Fe3Se5S (No. 31) was studied in r2SCAN meta-GGA, where its shear modulus G equals 106 GPa and its elastic modulus equals 249 GPa. BeAlMoO4 (Pnma) was studied in r²SCAN+U, where its shear modulus G equals 119.7 GPa and its elastic modulus equals 304 GPa. ScFe2B2 (No. 139) (without spin polarization) was studied in r2SCAN meta-GGA, where its shear modulus G equals 95.1 GPa and its elastic modulus equals 245 GPa. Within r2SCAN meta-GGA, GdZnAl (No. 194) is found to have a shear modulus G of 55 GPa and an elastic modulus of 132 GPa. Within GGA-PBE, Ni2MoGa (No. 139) is found to have a shear modulus G of 46 GPa and an elastic modulus of 128 GPa. In experiments on NaAlSi2O6 (C2/c), the shear modulus is 84 GPa (clinopyroxene). Within GGA-PBE, jadeite (NaAlSi2O6) (C2/c) is found to have a shear modulus G of 77 GPa and an elastic modulus of 191 GPa. Within r2SCAN meta-GGA, γ′-TaCo3 is found to have a shear modulus G of 91 GPa and an elastic modulus of 243 GPa. Zr6NiGa2 (No. 189) was studied in r2SCAN meta-GGA, where its shear modulus G equals 54 GPa and its elastic modulus equals 140 GPa. Within r2SCAN meta-GGA, Co3Ni2Be5 (No. 123) is found to have a shear modulus G of 128.9 GPa and an elastic modulus of 320 GPa. Within r2SCAN meta-GGA, PbZrO4 (P2/c) is found to have a shear modulus G of 61 GPa and an elastic modulus of 161 GPa. Within r²SCAN+rVV10, PbSbO2I (No. 63) is found to have a shear modulus G of 26 GPa and an elastic modulus of 68 GPa. GdBeGe (No. 187) was studied in r2SCAN meta-GGA, where its shear modulus G equals 80 GPa and its elastic modulus equals 186 GPa. Within r2SCAN meta-GGA, Heusler compound Ru2CrSi is found to have a shear modulus G of 166 GPa and an elastic modulus of 413 GPa. Within r²SCAN+rVV10, TlHgCl3 (No. 62) is found to have a shear modulus G of 8 GPa and an elastic modulus of 21 GPa. Within r2SCAN meta-GGA, LiTaPd2 (C2/m) (no spin) is found to have a shear modulus G of 48 GPa and an elastic modulus of 126 GPa. Gd3W2B10 (No. 10) was studied in r2SCAN meta-GGA, where its shear modulus G equals 174 GPa and its elastic modulus equals 406 GPa.